Computed values

Task: estimate the DFT (LDA) result for Al₂Co₃Ta (P4/mmm).
Answer: electronic DOS in a window of about ±0.2 eV centered on the Fermi energy 0.500 states/eV per atom

Task: estimate the DFT (r2SCAN) result for RuRh2Al3 (P-3m1).
Answer: electronic DOS in a window of about ±0.2 eV centered on the Fermi energy 0.185 states/eV per atom

Q: What does optB88-vdW give for Ni₂RhMo₇ (P3m1)?
A: The electronic DOS in a window of about ±0.2 eV centered on the Fermi energy is 1.024 states/eV per atom.

Q: What does r²SCAN+rVV10 give for PbNi₄Ca₄ (C2/m)?
A: The electronic DOS in a window of about ±0.2 eV centered on the Fermi energy is 0.598 states/eV per atom.

Q: What does DFT (r2SCAN) give for Nb3Au (Pm-3n) (+1.5% uniaxial strain along [001])?
A: The electronic DOS in a window of about ±0.2 eV centered on the Fermi energy is 1.433 states/eV per atom, the E(ε) − E(0) is 3.215 meV atom⁻¹ and the tension-positive uniaxial stress is 4.193 GPa.

Q: What does DFT (LDA) give for VSe2 (R3m)?
A: The electronic DOS in a window of about ±0.2 eV centered on the Fermi energy is 0.750 states/eV per atom, the spin polarization near EF is -19.45 % and the largest local spin magnetic moment μ_spin is 0.772 μ_B.

Q: What does DFT (PBEsol) give for Sn₂Pd₂AgNi (P3m1)?
A: The electronic DOS in a window of about ±0.2 eV centered on the Fermi energy is 0.332 states/eV per atom.

Task: estimate the vdW-DF-cx result for SnTa₈ (I4/mmm).
Answer: electronic DOS in a window of about ±0.2 eV centered on the Fermi energy 1.047 states/eV per atom

Q: What does hybrid DFT (HSE06) give for TaMo₂S₆ (C2/m)?
A: The electronic DOS in a window of about ±0.2 eV centered on the Fermi energy is 0.115 states/eV per atom.

Q: What does MS0 give for D022 NbPd3 (I4/mmm) (+3% biaxial strain in the (110) plane, other dimensions held)?
A: The electronic DOS in a window of about ±0.2 eV centered on the Fermi energy is 0.463 states/eV per atom and the average Fermi velocity is 4.518 10⁵ m/s.

Task: estimate the DFT (r2SCAN) result for Cd₂SnS₂Se (I4mm) (biaxially strained by -0.75% in the (110) plane).
Answer: electronic DOS in a window of about ±0.2 eV centered on the Fermi energy 0.113 states/eV per atom, E(ε) − E(0) 1.321 meV atom⁻¹ and mean in-plane stress σ∥ (positive = tensile) -1.081 GPa

Q: What does BEEF-vdW give for AlIn₂AsSb₂ (F222) (under uniaxial strain of +2% in the [001] direction)?
A: The electronic DOS in a window of about ±0.2 eV centered on the Fermi energy is 0.411 states/eV per atom.

Q: What does DFT (LDA) give for MnTe₅ (Cmmm) (remark: not the ground state)?
A: The electronic DOS in a window of about ±0.2 eV centered on the Fermi energy is 0.513 states/eV per atom, the spin polarization near EF is -21.50 %, the largest local spin magnetic moment μ_spin is 3.509 μ_B, the magnetocrystalline anisotropy constant K (K > 0 for an easy axis) is 0.371 MJ/m³ and the element-resolved orbital moment for the most magnetic element is 0.088 μ_B.

Q: What does hybrid DFT (HSE06) give for Zn₄P (Pm-3m)?
A: The electronic DOS in a window of about ±0.2 eV centered on the Fermi energy is 0.315 states/eV per atom.

Task: estimate the hybrid DFT (HSE06) result for Ni₂Ru₃Mo (Amm2) (under uniaxial strain of +1% in the [100] direction) (remark: doubtful: the k-mesh, or the interpolation on it, may be too coarse).
Answer: electronic DOS in a window of about ±0.2 eV centered on the Fermi energy 0.704 states/eV per atom

Task: estimate the DFT (r2SCAN) result for CuCoY₄S₂ (Amm2) (biaxially strained by -1.5% in the (001) plane).
Answer: electronic DOS in a window of about ±0.2 eV centered on the Fermi energy 0.635 states/eV per atom, E(ε) − E(0) 6.317 meV atom⁻¹ and mean in-plane stress σ∥ (positive = tensile) -3.094 GPa